DFT results

| compound | symmetry | case | functional | remark | overall reaction energy per atom removed [eV] |
|---|---|---|---|---|---|
| HfO2(-111) (monoclinic, fluorinated surface, 18.3 F/nm²) | - | reaction Hf* + 4 F* + 4 SiH4(g) → Hf vacancy + HfH4(g) + 4 SiH3F(g) at a top Hf atom (originally bonded to 6 F; already out on the surface, 6.3 Å from its lattice site), reconstructed surface, 1.31 nm² cell | r2SCAN+rVV10 | this method missed its lab check on which materials etch; the last uptake includes an O atom's return to its site; the surface has many rebuilt forms, and lower ones may exist; the surface is metastable, as it has a lower form | 7.59 |
| amorphous GaF3 | - | reaction Ga* + 3 F* + 2 Zn(C2H5)2(g) → Ga vacancy + GaF(C2H5)2(g) + 2 ZnF(C2H5)(g) at a top Ga atom (originally bonded to 5 F), 1.39 nm² cell | rev-vdW-DF2//r2SCAN+rVV10 | r2SCAN+rVV10 missed its lab check on which materials etch; one site of one small amorphous model | 1.50 |
| bulk crystalline MnCl2 | R-3m | etch reaction MnCl2(s) + Hacnac(g) → MnCl(acnac)(g) + HCl(g) (acnac = 4-iminopent-2-en-2-olate) | rev-vdW-DF2//r2SCAN+rVV10 | only r2SCAN+rVV10 has a lab check's verdict | 1.89 |
| fluorinated (111)-oriented slab of bixbyite In2O3 with 3.4 × 10¹⁴ fluorine atoms per cm² | - | reaction In* + 3 F* + CH3COOH(g) → In vacancy + InF2(CH3COO)(g) + HF(g) at a top In atom (originally bonded to 3 O and 3 F), surface unit cell of 1.78 nm² | ωB97M-V//r2SCAN+rVV10 | r2SCAN+rVV10 missed its lab check on which materials etch | 5.99 |
| YF3(010) surface | - | reaction Y* + 3 F* + 3 SiBr4(g) → Y vacancy + YBr3(g) + 3 SiFBr3(g) at a top Y atom (originally bonded to 8 F), surface unit cell of 1.66 nm² | ωB97M-V//r2SCAN+rVV10 | r2SCAN+rVV10 missed its lab check on which materials etch | 5.04 |
| bulk crystalline LaCl3 | P63/m | etch reaction LaCl3(s) + CH3OH(g) → LaCl2(OCH3)(g) + HCl(g) | r2SCAN+rVV10 | - | 3.92 |
| AgCl(100) | - | reaction Ag* + Cl* + DME(g) → Ag vacancy + AgCl(DME)(g) (DME = 1,2-dimethoxyethane) at a top Ag atom (originally bonded to 4 Cl), 1.81 nm² cell | RPBE//r2SCAN+rVV10 | not checked against measurements; the whole slab distorted, so it may not be the real surface | 0.38 |
| CoCl2(10-14) carrying one additional CoCl2 formula unit | - | reaction Co* + 2 Cl* + 2 C2H6(g) → Co(C2H5)2(g) + 2 HCl(g) at the added Co atom (originally bonded to 4 Cl), surface unit cell of 1.49 nm² | rev-vdW-DF2//r2SCAN+rVV10 | r2SCAN+rVV10 missed its lab check on which materials etch; another spin state is close in energy; its electronic state is in doubt | 4.48 |
| bulk crystalline ScF3 | Pm-3m | etch reaction ScF3(s) + 2 Htfac(g) → ScF(tfac)2(g) + 2 HF(g) (tfac = trifluoroacetylacetonate) | HSE06-D3(BJ)//r2SCAN+rVV10 | only r2SCAN+rVV10 has a lab check's verdict | 2.45 |
| HfF4(-111) | - | reaction Hf* + 4 F* + 3 C2H6(g) → Hf vacancy + HfF(C2H5)3(g) + 3 HF(g) at a top Hf atom (originally bonded to 6 F), 1.78 nm² cell | RPBE//r2SCAN+rVV10 | r2SCAN+rVV10 missed its lab check on which materials etch | 8.64 |
| sixfold-coordinated site on the α-AlF3 (01-12) surface | - | reaction Al* + 3 F* + 3 Zn(C2H5)2(g) → Al vacancy + Al(C2H5)3(g) + 3 ZnF(C2H5)(g) at a top Al atom (originally bonded to 6 F), surface unit cell of 1.92 nm² | RPBE//r2SCAN+rVV10 | r2SCAN+rVV10 missed its lab check on which materials etch | 5.47 |
| fluorinated α-Al2O3(0001), with 10.2 F per nm² | - | reaction Al* + 3 F* + en(g) → Al vacancy + AlF3(en)(g) (en = ethylenediamine) at a top Al atom (originally bonded to 3 F and 3 O), in a rebuilt form of the surface, 1.37 nm² cell | HSE06-D3(BJ)//r2SCAN+rVV10 | not checked against measurements; the surface has many rebuilt forms, and lower ones may exist | 2.47 |
| NiF2(110) | - | reaction Ni* + 2 F* + C2H6(g) → Ni vacancy + NiF(C2H5)(g) + HF(g) at a top Ni atom (originally bonded to 5 F), 1.20 nm² cell | r2SCAN+rVV10 | this method missed its lab check on which materials etch; another spin state is close in energy | 6.80 |
| beta-ZrF4 (-111) | - | reaction Zr* + 4 F* + 4 SiBr4(g) → Zr vacancy + ZrBr4(g) + 4 SiFBr3(g) at a top Zr atom (originally bonded to 6 F), surface unit cell of 1.80 nm² | r2SCAN+rVV10 | this method missed its lab check on which materials etch | 1.24 |
| amorphous HfOF2 model | - | reaction Hf* + 4 F* + 4 SiI4(g) → Hf vacancy + HfI4(g) + 4 SiFI3(g) at a top Hf atom (originally bonded to 6 F), surface unit cell of 1.39 nm² | RPBE//r2SCAN+rVV10 | r2SCAN+rVV10 missed its lab check on which materials etch; one site of one small amorphous model | 0.31 |
| chlorinated m-HfO2(-111) with 9.2 Cl/nm² | - | reaction Hf* + 4 Cl* + Hacnac(g) → Hf vacancy + HfCl3(acnac)(g) + HCl(g) (acnac = 4-iminopent-2-en-2-olate) at a top Hf atom (originally bonded to 4 O and 3 Cl), surface unit cell of 1.31 nm² | rev-vdW-DF2//r2SCAN+rVV10 | r2SCAN+rVV10 missed its lab check on which materials etch; includes the strain of a crowded layer; may include a rearrangement of the surface | 0.43 |
| anatase TiO2(101) after fluorination to 10.3 F nm⁻² | - | reaction Ti* + 4 F* + 4 HNMe2(g) → Ti vacancy + Ti(NMe2)4(g) + 4 HF(g) at a top Ti atom (originally bonded to 4 O and 2 F), surface unit cell of 1.16 nm² | r2SCAN+rVV10 | this method missed its lab check on which materials etch | 7.76 |
| bulk crystalline SnF4 | I4/mmm | etch reaction SnF4(s) + Htfac(g) → SnF3(tfac)(g) + HF(g) (tfac = trifluoroacetylacetonate) | RPBE//r2SCAN+rVV10 | only r2SCAN+rVV10 has a lab check's verdict | 0.33 |
| fivefold site on the (01-12) surface of CrF3 | - | reaction Cr* + 3 F* + CH4(g) → Cr vacancy + CrF2(CH3)(g) + HF(g) at a top Cr atom (originally bonded to 5 F), surface unit cell of 1.27 nm² | RPBE//r2SCAN+rVV10 | r2SCAN+rVV10 missed its lab check on which materials etch; includes a rearrangement of the surface; its electronic state is in doubt | 4.61 |
| (110)-oriented α-PdCl2 | - | reaction Pd* + 2 Cl* + HI(g) → Pd vacancy + PdClI(g) + HCl(g) at a top Pd atom (originally bonded to 4 Cl), surface unit cell of 1.55 nm² | r2SCAN+rVV10 | this method missed its lab check on which materials etch; another spin state is close in energy | 4.65 |
| SrF2(111) surface | - | reaction Sr* + 2 F* + CF3COOH(g) → Sr vacancy + SrF(CF3COO)(g) + HF(g) at a top Sr atom (originally bonded to 7 F), surface unit cell of 1.29 nm² | rev-vdW-DF2//r2SCAN+rVV10 | r2SCAN+rVV10 missed its lab check on which materials etch | 5.70 |
| bare h-La2O3(0001) slab | - | reaction La* + 3 Hacnac(g) → La vacancy holding 3 H + La(acnac)3(g) (acnac = 4-iminopent-2-en-2-olate) at a top La atom (originally bonded to 6 O), surface unit cell of 1.20 nm² | r2SCAN+rVV10 | this method missed its lab check on which materials etch | -0.65 |
| bulk PbF2 | Fm-3m | etch reaction PbF2(s) + TMEDA(g) → PbF2(TMEDA)(g) (TMEDA = tetramethylethylenediamine) | ωB97M-V//r2SCAN+rVV10 | only r2SCAN+rVV10 has a lab check's verdict | 1.11 |
| fluorinated (111)-oriented slab of bixbyite Y2O3 with 3.1 × 10¹⁴ fluorine atoms per cm² | - | reaction Y* + 3 F* + TMEDA(g) → Y vacancy + YF3(TMEDA)(g) (TMEDA = tetramethylethylenediamine) at a top Y atom (originally bonded to 3 O and 3 F), surface unit cell of 1.94 nm² | ωB97M-V//r2SCAN+rVV10 | not checked against measurements | 6.70 |